First-principles data

Formula & Symmetry & System & Method & Result & measured \\
\hline
Ba3Ru2ZnO9 & P-3m1 & Va_O^× center (next to 2 Ru), 30-atom supercell, elemental reference states & MACE-MPA-0 (machine-learned potential) & formation energy 3.01 eV & - \\
ScPdAuAg & I-4m2 & neutral Ag-on-Sc antisite, 32-atom cell, from the pure elements & PET-OMat-S (machine-learned potential) & formation energy 1.80 eV & - \\
A15 Ta3Au & Pm-3n & Y_Au center, 1 out of 8 & BLYP & density of states within about 0.4 eV of the Fermi level 1.072 states/eV per atom & - \\
Nb2Pt3S6Se4 & P3m1 & - & r²SCAN+D3(BJ) & density of states within about 0.4 eV of the Fermi level 0.284 states/eV per atom & - \\
ordered KTa0.5Nb0.5O3 & Cm & - & DD-PBE0 & calculated widest gap near the Fermi level 3.897 eV; calculated gap between filled and empty levels 3.897 eV & KTa0.5Nb0.5O3 (alloy): band gap 3.6 eV \\
Ta2Nb5Pd & I4/mmm & Ta_Pd^× center, 32-atom host supercell & DFT-HSE06 & density of states within about 0.4 eV of the Fermi level 0.867 states/eV per atom & - \\
ordered ZnS0.25Te0.75 & P1 & Va_Te^× center (site 2 of 3), 32-atom host supercell & DFT-PBEsol & calculated widest gap near the Fermi level 0.973 eV; calculated gap between filled and empty levels 0.973 eV & - \\
Ga3Al2N3P2 & R3m & - & DFT-r2SCAN & volume 14.4 Å³/atom & - \\